First-principles data

monoclinic PdAs2S4 (C2/m, monoclinic)
functional: r2SCAN+rVV10
density: 3.80 g/cm3
ΔE vs. competing phases: 72 meV per atom
E_coh: 3.46 eV per atom

triclinic CoZnB (P-1, triclinic)
functional: r²SCAN
density: 7.41 g/cm3
ΔE vs. competing phases: 37 meV per atom
E_coh: 4.29 eV per atom
density of states at the Fermi level: 0.20 per eV per atom

alpha-Ga2O3 (R-3c), no spin
functional: r2SCAN+rVV10
density: 6.50 g/cm3
E_coh: 5.06 eV per atom
measured: Ga2O3 (alpha, R-3c): density 6.44 g/cm³; Ga2O3 (β, monoclinic, C2/m): cohesive energy 4.9031 eV per atom (0 K)

TiGe (Cmcm), no spin
functional: r²SCAN
density: 6.26 g/cm3
E_coh: 4.91 eV per atom
density of states at the Fermi level: 0.453 per eV per atom
measured: TiGe (orthorhombic, Pmm2): density 5.86 g/cm³